DFT results

BiBrO2Tl (space group P4/mmm, No. 123) by r2SCAN+rVV10 -> mass density 8.82 g/cm^3, cohesive energy Ec 3.57 eV atom⁻¹
Li2N3 (space group Pm-3) by r2SCAN -> mass density 1.54 g/cm^3, energy above the lowest-energy combination of other phases 210 meV per atom, cohesive energy Ec 3.62 eV atom⁻¹, electronic density of states at the Fermi level N(EF) 0.60 per eV per atom
FeSe2Sn (space group P4/nmm, No. 129) by PBE -> mass density 5.26 g/cm^3, energy above the lowest-energy combination of other phases 71 meV per atom, cohesive energy Ec 3.64 eV atom⁻¹, electronic density of states at the Fermi level N(EF) 0.24 per eV per atom
Br2Mn (space group P-3m1, No. 164) by r2SCAN+rVV10 -> mass density 4.49 g/cm^3, cohesive energy Ec 3.36 eV atom⁻¹; vs experimental value: density = 4.38 g/cm³ (given as specific gravity), cohesive energy = 3.09 eV per atom (heats of formation)
Na5Mn5P4N (space group Pmmn) by r2SCAN -> mass density 3.27 g/cm^3, energy above the lowest-energy combination of other phases 49 meV per atom, cohesive energy Ec 3.27 eV atom⁻¹
Cs5Co2O6(O2) (space group C2/m) by r2SCAN+U -> mass density 4.38 g/cm^3, energy above the lowest-energy combination of other phases 43 meV per atom
HfB2 (space group R-3m) by PBE -> mass density 10.18 g/cm^3, cohesive energy Ec 6.90 eV atom⁻¹, electronic density of states at the Fermi level N(EF) 0.39 per eV per atom; vs experimental value: HfB2 (P6/mmm): density = 11.01 g/cm³; HfB2 (hexagonal, P6/mmm): cohesive energy = 7.24 eV per atom (atomization energy from thermochemical data at 298 K)
BFeMo (space group Pnma, No. 62), without spin polarization by r2SCAN -> mass density 8.87 g/cm^3, cohesive energy Ec 5.69 eV atom⁻¹, electronic density of states at the Fermi level N(EF) 1.04 per eV per atom
Nd2(O2)3 (space group R-3c) by r2SCAN -> mass density 6.13 g/cm^3
Bi2ONI (space group Cccm) by r2SCAN+D4 -> mass density 8.69 g/cm^3, energy above the lowest-energy combination of other phases 118 meV per atom
LiNdS2 (space group Pmma, No. 51) by r2SCAN -> mass density 3.90 g/cm^3, electronic density of states at the Fermi level N(EF) 0.115 per eV per atom
Co2S7 (space group P21/m, No. 11) by r2SCAN+rVV10 -> mass density 3.53 g/cm^3, energy above the lowest-energy combination of other phases -5 meV per atom, cohesive energy Ec 3.84 eV atom⁻¹
BaPd(IO3)4 (space group P1) by r2SCAN -> mass density 5.15 g/cm^3, energy above the lowest-energy combination of other phases -6 meV per atom, cohesive energy Ec 3.24 eV atom⁻¹
inverse perovskite H3LiSr by r2SCAN -> mass density 2.96 g/cm^3, energy above the lowest-energy combination of other phases -23 meV per atom, cohesive energy Ec 2.68 eV atom⁻¹; vs experimental value: density = 2.877 g/cm³ (perovskite, X-ray powder diffraction)
HfI6Tl2 (space group P21/c, No. 14) by r2SCAN+rVV10 -> mass density 6.34 g/cm^3, energy above the lowest-energy combination of other phases -40 meV per atom, cohesive energy Ec 3.17 eV atom⁻¹
CCl4F4Ti (space group P-1, No. 2) by r2SCAN+D4 -> mass density 2.32 g/cm^3
Al3Fe2Si (space group Fd-3m, No. 227) by r2SCAN -> mass density 4.75 g/cm^3, energy above the lowest-energy combination of other phases 8 meV per atom, cohesive energy Ec 4.38 eV atom⁻¹, electronic density of states at the Fermi level N(EF) 0.32 per eV per atom
HfN8P2Th2Zn (space group P1, No. 1) by PBEsol -> mass density 7.81 g/cm^3
MoN (space group Cmce, No. 64) by r2SCAN -> mass density 9.06 g/cm^3, cohesive energy Ec 5.73 eV atom⁻¹, electronic density of states at the Fermi level N(EF) 0.31 per eV per atom; vs experimental value: MoN (hexagonal): density = 9.2 g/cm³ (298 K)
TiV2Mn (space group F-43m) by PBE -> mass density 6.36 g/cm^3, energy above the lowest-energy combination of other phases 76 meV per atom, cohesive energy Ec 5.05 eV atom⁻¹, electronic density of states at the Fermi level N(EF) 1.26 per eV per atom
FeF4 (space group Cmce) by r2SCAN+U -> mass density 3.49 g/cm^3, energy above the lowest-energy combination of other phases 42 meV per atom
AgAlTe2 (space group P41212, No. 92) by r2SCAN+rVV10 -> mass density 5.11 g/cm^3, energy above the lowest-energy combination of other phases 69 meV per atom, cohesive energy Ec 3.31 eV atom⁻¹
Hf6Ni14Si9 (space group Fm-3m, No. 225) by r2SCAN -> mass density 9.63 g/cm^3, energy above the lowest-energy combination of other phases 74 meV per atom, cohesive energy Ec 5.73 eV atom⁻¹, electronic density of states at the Fermi level N(EF) 0.30 per eV per atom
Fe2NiAl (space group P42/mmc) by r2SCAN -> mass density 6.98 g/cm^3, energy above the lowest-energy combination of other phases 60 meV per atom, cohesive energy Ec 4.67 eV atom⁻¹, electronic density of states at the Fermi level N(EF) 0.64 per eV per atom